Calculated properties

BaZn2Si2O7 [#63]
functional: r2SCAN
r.m.s. amplitude of vibration of silicon parallel to the a axis at 298 K: 0.073 Å
b-axis RMS displacement of Si at 298 K: 0.086 Å
root-mean-square displacement of silicon along the c axis at 298 K: 0.084 Å
r.m.s. amplitude of vibration of oxygen parallel to the a axis at 298 K: 0.102 Å
b-axis RMS displacement of O at 298 K: 0.112 Å
root-mean-square displacement of oxygen along the c axis at 298 K: 0.104 Å